crystal, space group, functional, remark, alloy formation enthalpy from the Pm-3m parent compounds RuAl and RuSn [meV atom⁻¹]
cubic Ru4AlSn3, #229, WC, doubtful: it includes the strain energy of another functional's geometry, -2.270